DFT results

gaseous W(C9H14Si)2 (C9H14Si has SMILES C[Si](C)(C)c1ccccc1), from the crystal with space group P212121, 4 formula units per primitive cell, hypothetical packing copied from the Cr analogue
functional: rev-vdW-DF2
dipole moment: 0.20 D
average tungsten–carbon bond length: 2.283 angstrom

gaseous Hf2(C7H17N2O)2(OEt)6 (C7H17N2O has SMILES CN(C)CC([O-])CN(C)C), from the crystal with space group P-1, 2 formula units per primitive cell, hypothetical packing copied from the Ti analogue, an ordered model of a disordered crystal
functional: rev-vdW-DF2
dipole moment: 0.62 D
average hafnium–oxygen bond length: 2.051 angstrom
average hafnium–nitrogen bond length: 2.502 angstrom
average bridged Hf–Hf distance: 3.540 angstrom

gaseous W(CH3)5Br
functional: ωB97X-D3(BJ)
dipole moment: 1.93 D

gaseous C14H29BN2 (SMILES C#CB(N(C(C)C)C(C)C)N(C(C)C)C(C)C), from the crystal with space group Pbca, 8 formula units per primitive cell
functional: rev-vdW-DF2
dipole moment: 1.31 D
average boron–carbon bond length: 1.552 angstrom
average boron–nitrogen bond length: 1.442 angstrom

gaseous Ni(CH3)2
functional: ωB97X-D3(BJ)
remark: a ground state's spin is unsure
dipole moment: 1.39 D

gaseous Mo(OH)4
functional: ωB97X-D3(BJ)
dipole moment: 2.45 D

gaseous Ta(NH2)4Br
functional: ωB97X-D3(BJ)
dipole moment: 4.88 D

gaseous Ta(C2H5)(CH3)2Cl2
functional: ωB97X-D3(BJ)
dipole moment: 0.45 D

gaseous Cu(CH3CH(CH3)O)(acac), acac: acetylacetonate
functional: ωB97X-D3(BJ)
dipole moment: 3.82 D

gaseous BBr2NH2
functional: ωB97X-D3(BJ)
dipole moment: 2.85 D

gaseous Mo(NH2NH)CpCl2
functional: ωB97X-D3(BJ)
dipole moment: 4.97 D

gaseous ScCl2F
functional: ωB97X-D3(BJ)
dipole moment: 0.47 D

gaseous Gd(C13H23)3 (C13H23 has SMILES C=C(C=C([CH2-])C(C)(C)C)C(C)(C)C), from the crystal, s.g. P-1, 2 f.u./primitive cell, hypothetical packing copied from the Nd compound
functional: rev-vdW-DF2
dipole moment: 0.20 D
average gadolinium–carbon bond length: 2.789 angstrom